triclinic Ge₆In₁₄PdS₂₈ (P1̄, No. 2) was studied in r2SCANh, where its computed bandgap energy equals 1.4 eV.
Within HSE06, orthorhombic Ba₂Ca₂Cl₄FH₇Sr₂ (Pmm2, No. 25) is found to have a computed bandgap energy of 3.5 eV.